Simulation summary

* Sc<sub>5</sub>PtAu<sub>4</sub>(101) slab [P4/mmm], 9.9 Å film: HSE06 D(E) averaged from about 0.2 eV below to about 0.2 eV above E<sub>F</sub> 0.412 states/eV per atom
* YFe4Si2 [P42/mnm], (100) surface, 7.0 Å film: HSE06 D(E) averaged from about 0.2 eV below to about 0.2 eV above E<sub>F</sub> 0.434 states/eV per atom, near-E<sub>F</sub> spin polarization 8.18 %, highest spin magnetic moment among all atomic sites 2.970 Bohr magnetons